Simulation summary

[r2SCAN+rVV10] gallium(III) phosphide (GaP) [P6_3/mmc]: elastic tensor component C33 = 17.59 GPa, elastic tensor component C44 = 2.44 GPa, VRH Poisson's ratio = 0.303; vs experiment: GaP (F-43m): Poisson's ratio = 0.31 (single crystal)
[rev-vdW-DF2] tungsten dioxide (WO2) [R3m]: elastic tensor component C33 = 54.82 GPa, elastic tensor component C44 = 12.33 GPa
[PBE] BaAl4Si3 [P4/mmm]: elastic tensor component C33 = 58.72 GPa, elastic tensor component C44 = 11.83 GPa, VRH Poisson's ratio = 0.348, polycrystalline longitudinal elastic wave velocity vl = 4.564 km s⁻¹, polycrystalline transverse sound velocity = 2.202 km s⁻¹, Debye temperature derived from elastic moduli = 264.4 K
[PBEsol] Ge3Si3N8 [R3]: elastic tensor component C33 = 468.0 GPa, elastic tensor component C44 = 105.8 GPa
[LDA] cesium tetrafluoroaluminate (CsAlF4) [I-4m2]: elastic tensor component C33 = 41.91 GPa, elastic tensor component C44 = 21.85 GPa, VRH Poisson's ratio = 0.332, polycrystalline longitudinal elastic wave velocity vl = 3.567 km s⁻¹, polycrystalline transverse sound velocity = 1.790 km s⁻¹, Debye temperature derived from elastic moduli = 233.2 K
[PBE] Cu2InGaO4 [P-3m1]: elastic tensor component C33 = 367.7 GPa, elastic tensor component C44 = 23.07 GPa, VRH Poisson's ratio = 0.355, polycrystalline longitudinal elastic wave velocity vl = 5.528 km s⁻¹, polycrystalline transverse sound velocity = 2.620 km s⁻¹, Debye temperature derived from elastic moduli = 374.6 K
[PBEsol] ScGa2AlO6 [R3]: elastic tensor component C33 = 315.1 GPa, elastic tensor component C44 = 87.18 GPa, VRH Poisson's ratio = 0.303, polycrystalline longitudinal elastic wave velocity vl = 8.022 km s⁻¹, polycrystalline transverse sound velocity = 4.268 km s⁻¹, Debye temperature derived from elastic moduli = 662.9 K
[r²SCAN] C7Si [P3m1]: elastic tensor component C33 = 1028 GPa, elastic tensor component C44 = 306.7 GPa, VRH Poisson's ratio = 0.119, calculated Vickers hardness (empirical relation) = 53.72 GPa, polycrystalline longitudinal elastic wave velocity vl = 15.52 km s⁻¹, polycrystalline transverse sound velocity = 10.20 km s⁻¹
[r²SCAN] Al2NP [P-4m2], at the lattice parameters of Ga2NP: elastic tensor component C33 = 145.4 GPa, elastic tensor component C44 = 86.45 GPa, VRH Poisson's ratio = 0.235, polycrystalline longitudinal elastic wave velocity vl = 8.793 km s⁻¹, polycrystalline transverse sound velocity = 5.172 km s⁻¹, Debye temperature derived from elastic moduli = 686.5 K
[PBE] Ba2O3 [I4_1md]: elastic tensor component C33 = 104.7 GPa, elastic tensor component C44 = 17.20 GPa, VRH Poisson's ratio = 0.319, polycrystalline longitudinal elastic wave velocity vl = 3.972 km s⁻¹, polycrystalline transverse sound velocity = 2.050 km s⁻¹, Debye temperature derived from elastic moduli = 252.8 K
[PBEsol] HfNbO4 [P-4m2]: elastic tensor component C33 = 328.1 GPa, elastic tensor component C44 = 26.49 GPa, VRH Poisson's ratio = 0.350
[PBE+D3(BJ)] CdZnTe2 [P3m1]: elastic tensor component C33 = 85.04 GPa, elastic tensor component C44 = 14.05 GPa, VRH Poisson's ratio = 0.351, polycrystalline longitudinal elastic wave velocity vl = 3.470 km s⁻¹, polycrystalline transverse sound velocity = 1.663 km s⁻¹, Debye temperature derived from elastic moduli = 175.6 K
[r²SCAN] Ag2InGaS4 [I-4]: elastic tensor component C33 = 74.21 GPa, elastic tensor component C44 = 22.24 GPa, VRH Poisson's ratio = 0.375, polycrystalline longitudinal elastic wave velocity vl = 4.262 km s⁻¹, polycrystalline transverse sound velocity = 1.905 km s⁻¹, Debye temperature derived from elastic moduli = 224.9 K
[r²SCAN] HfZrC2 [P4/mmm]: elastic tensor component C33 = 503.6 GPa, elastic tensor component C44 = 177.6 GPa, VRH Poisson's ratio = 0.196, polycrystalline longitudinal elastic wave velocity vl = 7.136 km s⁻¹, polycrystalline transverse sound velocity = 4.388 km s⁻¹, Debye temperature derived from elastic moduli = 617.0 K
[PBEsol] wurtzite AlAs [P63mc]: elastic tensor component C33 = 146.6 GPa, elastic tensor component C44 = 30.85 GPa
[PBEsol] Lu2GaAlO6 [R3]: elastic tensor component C33 = 261.1 GPa, elastic tensor component C44 = 81.07 GPa, VRH Poisson's ratio = 0.309, polycrystalline longitudinal elastic wave velocity vl = 6.135 km s⁻¹, polycrystalline transverse sound velocity = 3.227 km s⁻¹, Debye temperature derived from elastic moduli = 481.5 K